DFT results

compound, symmetry, case, functional, result
ScTlS2, P63/mmc, "+2% biaxial strain in the (10-10) plane, other dimensions held", HSE, calculated Eg (direct) 2.793 eV
GeSi3C4, "Pmm2, orthorhombic", -, r2SCAN+rVV10, ΔHf 0.48 eV per atom